First-principles data

In3Cr2NiO6 (C2/m)
functional: hybrid DFT (HSE06)
remark: not the ground state; doubtful: the reference from which the result counts may be unsound
ΔH_mix relative to InCrO2 (R-3m) and InNiO2 (R-3m): -8.345 meV/atom